Computed values

Within LC-ωPBE-D3(BJ)/SMD//B3LYP-D4, the aqueous cleavage of the Ge-S bond of Ge(OH)3-SGeH3 (a cluster model of sulfur-passivated germanium) by H3PO4 (microsolvated by 3 extra waters, 1 mol/L etchant, associative route) (remark: this method missed its lab check; the change with temperature is unreliable) is found to have a log10 of the Eyring rate constant per bond (s⁻¹) at 80 °C and 1 M etchant of -1.2 and a log10 of the Eyring rate constant per bond (s⁻¹) at 160 °C and 1 M etchant of -0.7. the Si(SiH3)(OH)2-SiH3 + CH3CO3H reaction (aqueous Si-Si oxidation, cluster model of Si) (extra explicit H2O: 3, etchant: 1 mol/L, reaction type: multistep oxidation) was studied in r²SCAN-D4/SMD//B3LYP-D4 (remark: this method missed its lab check; the change with temperature is unreliable), where its log10 of the Eyring rate constant per bond (s⁻¹) at 80 °C and 1 M etchant equals 2.9. Within PBE0-D3(BJ)/SMD//B3LYP-D4, the cleavage of the Si–Si bond in the Si cluster model Si(SiH3)3-SiH3 by HF in water (microsolvated by 3 extra waters, 1 mol/L etchant, associative route) (remark: this method missed its lab check; the change with temperature is unreliable) is found to have a log10 of the Eyring rate constant per bond (s⁻¹) at 80 °C and 1 M etchant of -10.4. aqueous-phase Si–O bond cleavage by H2O in the Si(OH)3-OGe(OH)3 model cluster for the oxide of SiGe (in neat water with 3 additional explicit waters, associative route) was studied in LC-ωPBE-D3(BJ)/SMD//B3LYP-D4 (remark: this method missed its lab check; the change with temperature is unreliable), where its log10 of the Eyring rate constant per bond (s⁻¹) in pure water at 80 °C equals -0.3 and its log10 of the Eyring rate constant per bond (s⁻¹) in pure water at 160 °C equals 0.0. Within ωB97M-V/C-PCM//B3LYP-D4, acid hydrolysis of the Zr–O bond in the ZrO2 cluster model ZrF3-OZr(OH)3 by aqueous H3O⁺ (3 more waters included explicitly, 1 mol dm⁻³ etchant, proceeds by hydrolysis) (remark: this method missed its lab check; the change with temperature is unreliable; the metal has fewer neighbors than in many solids, so may react far more easily than its film; the metal may hold too few waters; ωB97M-V's barriers on metals are below measured ones; forms with a further bridge, which can be much lower, were left out) is found to have a log10 of the Eyring rate constant per bond (s⁻¹) at 80 °C and 1 M etchant of 4.9 and a log10 of the Eyring rate constant per bond (s⁻¹) at 160 °C and 1 M etchant of 6.6. Within LC-ωPBE-D3(BJ)/SMD//B3LYP-D4, the oxidation of the Si–Ge bond in the SiGe cluster model Si(GeH3)(OH)2-GeH3 by HO2⁻ in water (extra explicit H2O: 3, etchant: 1 mol/L, reaction type: multistep oxidation) (remark: this method missed its lab check; the change with temperature is unreliable; ωB97M-V's barriers for Ge and SiGe are far above those from measured etch rates) is found to have a log10 of the Eyring rate constant per bond (s⁻¹) at 80 °C and 1 M etchant of 4.8. the reaction Ga(OH)2(H2O)-PH2 + CH3COOH (aq, Ga-P cleavage, GaP cluster model) (extra explicit waters: 3, etchant: 1 M, path: new group binds to the metal first) was studied in LC-ωPBE-D3(BJ)/SMD//B3LYP-D4 (remark: this method missed its lab check; the change with temperature is unreliable; the metal has fewer neighbors than in many solids, so may react far more easily than its film; the metal may hold too few waters; ωB97M-V's barriers on metals are below measured ones), where its log10 of the Eyring rate constant per bond (s⁻¹) at 80 °C and 1 M etchant equals 4.1. Within DLPNO-CCSD(T)/CBS//B3LYP-D4 plus ωB97M-V/SMD solvation, the aqueous reaction SiF3-N(SiH3)2 + OH⁻ (Si–N scission, SiN_x cluster model) (microsolvated by 3 extra waters, 1 mol/L etchant, associative route) (remark: this method missed its lab check; the change with temperature is unreliable; ωB97M-V's Si-N barriers are far below those from measured etch rates) is found to have a log10 of the Eyring rate constant per bond (s⁻¹) at 80 °C and 1 M etchant of -1.2. splitting of Si(CH3)(OH)2–OH (a cluster mimicking low-k organosilica) at the Si–O bond by HF and H3O⁺ acting together in water (associative mechanism, 3 additional explicit waters, preformed etchant complex at 1 mol/L) was studied in r²SCAN-D4/SMD//B3LYP-D4 (remark: this method missed its lab check; the change with temperature is unreliable), where its log10(k_Eyring/s⁻¹) per bond at 80 °C with 1 mol/L pre-associated etchant equals 2.4. Within r²SCAN-D4/SMD//B3LYP-D4, the aqueous cleavage of the Si-Si bond of Si(OH)3-SiH3 (a cluster model of silicon) by HF2⁻ with NH4⁺ (3 further explicit waters, etchant at 1 mol/L, its parts already together, associative path) (remark: this method missed its lab check; the change with temperature is unreliable) is found to have a log10(k_Eyring/s⁻¹) per bond at 80 °C with 1 mol/L pre-associated etchant of 0.7. the cleavage of the Si–O bond by aqueous F⁻ in the Si(OH)3-OSi(OH)3 cluster model of SiO2 (microsolvated by 6 extra waters, 1 mol/L etchant, associative route) was studied in ωB97M-V/C-PCM//B3LYP-D4 (remark: this method missed its lab check; the change with temperature is unreliable), where its log10 of the Eyring rate constant per bond (s⁻¹) at 80 °C and 1 M etchant equals 3.9. the aqueous cleavage of the Si-C bond of Si(OSiH3)2(OH)-CH3 (a cluster model of a low-k organosilicate) by HF2⁻ (3 further explicit waters, etchant at 1 mol/L, associative path) was studied in LC-ωPBE-D3(BJ)/SMD//B3LYP-D4 (remark: this method missed its lab check; the change with temperature is unreliable), where its log10 of the Eyring rate constant per bond (s⁻¹) at 80 °C and 1 M etchant equals -13.2. HF2⁻-mediated Ge–Si bond scission in the SiGe model cluster Ge(SiH3)3-SiH3 in water (direct mechanism with no adduct intermediate, 3 additional explicit waters, etchant concentration 1 mol/L) was studied in r²SCAN-D4/SMD//B3LYP-D4 (remark: this method missed its lab check; the change with temperature is unreliable; ωB97M-V's barriers for Ge and SiGe are far above those from measured etch rates), where its log10 of the Eyring rate constant per bond (s⁻¹) at 80 °C and 1 M etchant equals -14.7. the aqueous cleavage of the Si-O bond of Si(OSiH3)2(CH3)-OSiH3 (a cluster model of a low-k organosilicate) by HF2⁻ (3 further explicit waters, etchant at 1 mol/L, associative path) was studied in LC-ωPBE-D3(BJ)/SMD//B3LYP-D4 (remark: this method missed its lab check; the change with temperature is unreliable), where its log10 of the Eyring rate constant per bond (s⁻¹) at 80 °C and 1 M etchant equals 0.6. the aqueous cleavage of the Si-O bond of SiH2(OSiH3)-OSiH3 (a cluster model of hydrogen silsesquioxane) by water (helped by H3PO4) (microsolvated by 3 extra waters, 1 mol/L etchant, associative route) was studied in LC-ωPBE-D3(BJ)/SMD//B3LYP-D4 (remark: this method missed its lab check; the change with temperature is unreliable), where its log10 of the Eyring rate constant per bond (s⁻¹) at 80 °C and 1 M etchant equals 0.5 and its log10 of the Eyring rate constant per bond (s⁻¹) at 160 °C and 1 M etchant equals 0.7. the aqueous cleavage of the B-N bond of B(OH)2-NHB(NH2)2 (a cluster model of boron nitride) by water (helped by H3PO4) (microsolvated by 3 extra waters, 1 mol/L etchant, associative route) was studied in PBE0-D3(BJ)/SMD//B3LYP-D4 (remark: this method missed its lab check; the change with temperature is unreliable), where its log10 of the Eyring rate constant per bond (s⁻¹) at 80 °C and 1 M etchant equals 5.5 and its log10 of the Eyring rate constant per bond (s⁻¹) at 160 °C and 1 M etchant equals 5.1. Within ωB97M-V/C-PCM//B3LYP-D4, Ge(GeH3)2(OH)–SiH3 + H2O (aqueous Ge–Si cleavage, SiGe cluster model) (in neat water with 3 additional explicit waters, direct route without adduct formation) (remark: this method missed its lab check; the change with temperature is unreliable; ωB97M-V's barriers for Ge and SiGe are far above those from measured etch rates) is found to have a log10 of the Eyring rate constant per bond (s⁻¹) in pure water at 80 °C of -14.3 and a log10 of the Eyring rate constant per bond (s⁻¹) in pure water at 160 °C of -10.8. the GeH2(GeH3)-GeH3 + HO2⁻ reaction (aqueous Ge-Ge oxidation, cluster model of Ge) (one-step oxidation pathway at c_etchant = 1 M, model with 3 additional explicit H₂O) was studied in LC-ωPBE-D3(BJ)/SMD//B3LYP-D4 (remark: this method missed its lab check; the change with temperature is unreliable; ωB97M-V's barriers for Ge and SiGe are far above those from measured etch rates), where its log10 of the Eyring rate constant per bond (s⁻¹) at 80 °C and 1 M etchant equals -10.5. the aqueous oxidation of the Si-H bond of Si(OSiH3)3-H (a cluster model of silicon's native oxide) by H2O2 with H3O⁺ (3 further explicit waters, etchant at 1 mol/L, its parts already together, multistep oxidation) was studied in PBE0-D3(BJ)/SMD//B3LYP-D4 (remark: this method missed its lab check; the change with temperature is unreliable), where its log10(k_Eyring/s⁻¹) per bond at 80 °C with 1 mol/L pre-associated etchant equals -4.8. Si-N hydrolysis in Si(NHSiH3)(OSiH3)(OH)-NHSiH3 (SiON cluster model, aqueous, H3PO4-assisted) (microsolvated by 3 extra waters, 1 mol/L etchant, associative route) was studied in LC-ωPBE-D3(BJ)/SMD//B3LYP-D4 (remark: this method missed its lab check; the change with temperature is unreliable; ωB97M-V's Si-N barriers are far below those from measured etch rates), where its log10 of the Eyring rate constant per bond (s⁻¹) at 80 °C and 1 M etchant equals 3.5 and its log10 of the Eyring rate constant per bond (s⁻¹) at 160 °C and 1 M etchant equals 3.1. the aqueous cleavage of the Si-H bond of Si(SiH3)3-H (a cluster model of silicon) by HF with acetic acid (adduct-free direct pathway, 1 M etchant as a preformed complex, 3 added explicit waters) was studied in r²SCAN-D4/SMD//B3LYP-D4 (remark: this method missed its lab check; the change with temperature is unreliable), where its log10(k_Eyring/s⁻¹) per bond at 80 °C with 1 mol/L pre-associated etchant equals -0.6. Within ωB97M-V/C-PCM//B3LYP-D4, the aqueous oxidation of the Ge-Ge bond of GeH2(GeH3)-GeH3 (a cluster model of germanium) by H2O2 (3 further explicit waters, etchant at 1 mol/L, one-step oxidation) (remark: this method missed its lab check; the change with temperature is unreliable; B3LYP-D4 and ωB97M-V disagree, so the saddle may be misplaced; probably too high, as this functional overestimates saddles with a long O-O bond; ωB97M-V's barriers for Ge and SiGe are far above those from measured etch rates) is found to have a log10 of the Eyring rate constant per bond (s⁻¹) at 80 °C and 1 M etchant of -15.1. Within ωB97M-V/C-PCM//B3LYP-D4, the wet-etch step in which HF in water breaks the Ge-Si bond of the SiGe cluster model GeF3-SiH3 (microsolvated by 3 extra waters, 1 mol/L etchant, associative route) (remark: this method missed its lab check; the change with temperature is unreliable; ωB97M-V's barriers for Ge and SiGe are far above those from measured etch rates) is found to have a log10 of the Eyring rate constant per bond (s⁻¹) at 80 °C and 1 M etchant of -16.6. Within LC-ωPBE-D3(BJ)/SMD//B3LYP-D4, the aqueous cleavage of the Ge-Si bond of Ge(OSiH3)(SiH3)2-SiH3 (a cluster model of SiGe under its native oxide) by water (in neat water with 3 additional explicit waters, direct route without adduct formation) (remark: this method missed its lab check; the change with temperature is unreliable; ωB97M-V's barriers for Ge and SiGe are far above those from measured etch rates) is found to have a log10 of the Eyring rate constant per bond (s⁻¹) in pure water at 80 °C of -14.1 and a log10 of the Eyring rate constant per bond (s⁻¹) in pure water at 160 °C of -10.6.